According to r2SCAN + transition-state theory, low-density amorphous InGaZnO₄ (4.75 g/cm³) with an O vacancy (168-atom sample no. 3) (remark: a learned potential made the glass; not checked against measurements) has a log10 diffusion coefficient (cm²/s) of the defect with charge +2 at T = 100 °C of -21.6, a log10 diffusion coefficient (cm²/s) of the defect with charge +2 at T = 200 °C of -16.9, a log10 diffusion coefficient (cm²/s) of the defect with charge +2 at T = 300 °C of -13.9 and a log10 diffusion coefficient (cm²/s) of the defect with charge +2 at T = 400 °C of -11.8.